Simulation summary

At the HSE06 level, Y(Hf)–Zr(Hf) in m-HfO2 (remark: the host may rearrange around Y_Hf(+1)) shows a binding energy of the complex (isolated defects minus complex) for Y(Hf)^{+} + Zr(Hf)^{0} ⇌ (Y(Hf)–Zr(Hf))^{+} of -0.02 eV.